Simulation summary

Q: What does DFT-PBEsol give for BaPb2N2 (P-3m1, no. 164)?
A: The softest optical mode frequency at q = 0 (negative if unstable) is 44.94 cm⁻¹.

Task: estimate the SG4 result for ordered K1.5Na0.5Se2O5 (Pm, no. 6) (remark: doubtful).
Answer: hole effective mass (harmonic mean over directions) 5.528 m_e

Task: estimate the HSE06+D3(BJ) result for Nb2Te (P4/nmm, no. 129).
Answer: softest optical mode frequency at q = 0 (negative if unstable) 51.84 cm⁻¹

Task: estimate the PET-OMat-S (machine-learned potential) result for TiVPd2Si4 (P4/mmm).
Answer: incompressibility 152 GPa

Task: estimate the DFT (LDA) result for HfMoSi (Fmmm, no. 69) (remark: doubtful: it includes the strain energy of another functional's geometry).
Answer: E_f -0.53 eV/atom

Q: What does HSEsol give for CaNiSe2 (Cmcm, no. 63) (remark: doubtful)?
A: The calculated band gap is 0.23 eV.

Q: What does DFT-r2SCAN give for Ag3TeSe3Br (R3m, no. 160)?
A: The E_f is -0.21 eV/atom.

Q: What does PET-OMAD-S (machine-learned potential) give for B19 MoPt (applied [010]–[001] shear of +1.2%)?
A: The softest optical mode frequency at q = 0 (negative if unstable) is 94.79 cm⁻¹.

Task: estimate the DFT-r2SCAN result for Na2TlInBr4 (P2/m, no. 10) (remark: doubtful).
Answer: average electron effective mass 0.57 m_e

Task: estimate the HISS result for Cd3SeTe2 (Imm2).
Answer: calculated minimum direct band gap 1.712 eV

Task: estimate the revTPSS result for ScInAl2N4 (R3m) (+1.5% biaxial strain in the (0001) plane, other dimensions held).
Answer: calculated band gap 1.59 eV

Q: What does DFT-PBEsol give for YAgGe (P63mc)?
A: The E_f is -0.69 eV/atom.

Q: What does DFT-HSE06 give for ZrPdAg (P4/nmm, no. 129)?
A: The electronic DOS in a window of about ±0.2 eV centered on the Fermi energy is 0.382 states/eV per atom.

Q: What does PET-OMat-S (machine-learned potential) give for ordered Sn0.25Ge0.75S0.25Se0.75 (R3m, no. 160)?
A: The elastic modulus C44 is 26.72 GPa, the Poisson's ratio from the Hill-averaged bulk and shear moduli is 0.251, the isotropic aggregate V_P is 3.451 km s⁻¹, the transverse wave speed c_T in a polycrystalline solid is 1.990 km s⁻¹ and the Debye temperature from elastic constants is 227.3 K.

Task: estimate the HISS result for Mo3Cr (Immm, no. 71).
Answer: volume per atom 14.4 A^3/atom

Task: estimate the DFT-HSE06 result for Hf2VIrO8 (Cmm2).
Answer: calculated band gap 1.07 eV